Simulation summary

TPSS gives the titanium tantalum niobium nitride TiTaNbN3 in Pmm2, orthorhombic (+2% uniaxial deformation along [001]) a density of states within about 0.4 eV of the Fermi energy of 0.431 states/eV per atom. PBEsol predicts that HfTi3Si4 in Pmn21 (-1.5% biaxial strain in the (001) plane, other dimensions held) (remark: doubtful: the average over energy may be far from the value at the Fermi level itself, and can even change the other way) has a density of states within about 0.4 eV of the Fermi energy of 0.342 states/eV per atom. LDA gives the hafnium tantalum aluminum carbide HfTa8AlC6 in P-6m2, hexagonal a density of states within about 0.4 eV of the Fermi energy of 0.396 states/eV per atom. PBEsol gives the zirconium niobium ruthenium silicide ZrNbRu2Si2 in Pm, monoclinic (4 GPa) a density of states within about 0.4 eV of the Fermi energy of 0.615 states/eV per atom. PBEsol gives the Au-Cu-In-Sn compound Au2CuIn3Sn6 in P3m1, trigonal a density of states within about 0.4 eV of the Fermi energy of 0.444 states/eV per atom. PBEsol predicts that the rhodium platinum boride Rh5PtB6 in R32, rhombohedral (-0.5% biaxial strain parallel to (0001)) (remark: doubtful) has a density of states within about 0.4 eV of the Fermi energy of 0.236 states/eV per atom. PBEsol predicts that the palladium nickel germanide PdNiGe2 in P21/c, monoclinic (-1.5% biaxial strain parallel to (001)) has a density of states within about 0.4 eV of the Fermi energy of 0.329 states/eV per atom. LDA gives VW2MoSe8 in P3m1 a density of states within about 0.4 eV of the Fermi energy of 0.239 states/eV per atom and a maximum spin magnetic moment on a single atom of 0.052 μ_B.